1. low-density amorphous InGaZnO4 (4.75 g/cm³), In atom (neighbours O at 2.09, 2.09, 2.10 and 2.24 Å; nearest metal Ga at 3.09 Å; 1.73 Å from the defect) at an O vacancy (charge +1; the missing O was bonded to 1 In and 2 Ga; nearest metals In at 1.7 Å, Ga at 1.8 Å, Ga at 2.3 Å, Ga at 3.2 Å and Ga at 3.6 Å): HSE06 on r2SCAN geometries (remark: a learned potential made the glass; this form is never the stable one in HSE06) net s spin on the atom (in its PAW sphere) 0.065 electrons, net p spin on the atom (in its PAW sphere) 0.044 electrons, net d spin on the atom (in its PAW sphere) 0.011 electrons